Simulation summary

cubic Nb₃Tl (#223) by DFT (r2SCAN) => ΔH_f 0.14 eV/atom
monoclinic TiCl₃ (#15) by r2SCAN+U+rVV10 => ΔH_f -1.84 eV/atom; vs lab value: TiCl3 (phase not stated): formation enthalpy -1.789 eV/atom (298 K)
tetragonal SrNiSi₂O₆ (#87) by r2SCAN+U => ΔH_f -2.69 eV/atom
orthorhombic TiTa₂CAs (#63) by DFT (r2SCAN) => ΔH_f -0.77 eV/atom
K2MnPdF6 (P21/c) by r2SCAN+U => ΔH_f -2.60 eV/atom
orthorhombic MgSnP₂ (#65) by r2SCANh => ΔH_f -0.36 eV/atom
tetragonal Fe₈Co₂Be₅Si₅ (#87) by DFT (r2SCAN) => ΔH_f -0.23 eV/atom
tetragonal Y₂Cr₃O₁₂ (#82), non-spin-polarized by r2SCAN+U => ΔH_f -2.32 eV/atom